| Formula | Method | Film extinction coefficient at 532 nm | Real part of the film's complex refractive index at 532 nm |
|---|---|---|---|
| sulvanite Cu3NbTe4 | r2SCAN with the gap of HSE06, with independent particles | 0.31 | 4.38 |